First-principles data

With PET-OMAD-S (machine-learned potential), we obtain for orthorhombic Ba$_{2}$Te$_{2}$Se$_{3}$S (Fmm2, no. 42) a formation energy of -1.06 eV per atom. Calculations on Ag2CdThTe4 (P2/m) with PET-MAD-S 1.6 (machine-learned potential) yield a formation energy of -0.61 eV per atom.